- gaseous Si2H3, name: disilenyl radical: ωB97X-D3(BJ) Hirshfeld partial charge on the SiH unit -0.07 e, Hirshfeld partial charge on the SiH2 unit 0.07 e, Hirshfeld spin population on the SiH group 0.36, Hirshfeld spin population on the SiH2 group 0.64